At the ωB97M-V//ωB97X-D3(BJ) level, Br atom loss from gas-phase BBrI2⁻ to give BI2⁻ (remark: not checked against measurements) shows a dissociation energy at 0 K of 3.34 eV.
At the ωB97M-V//ωB97X-D3(BJ) level, anion dissociation (SeO2Cl2⁻ → SeOCl2 + O⁻, gas phase) (remark: not checked against measurements) shows a dissociation energy at 0 K of 4.26 eV.
According to ωB97M-V//ωB97X-D3(BJ), loss of F⁺ from gas-phase SiH2F2⁺ leaving neutral SiH2F (remark: not checked against measurements) has a dissociation energy at 0 K of 12.21 eV.
At the ωB97M-V//ωB97X-D3(BJ) level, the gas-phase dissociation Hf(NEt2)3⁺ (rearranged) → Hf(NEt2)2⁺ (rearranged) + NEt2 (remark: not checked against measurements) shows a dissociation energy at 0 K of 4.48 eV.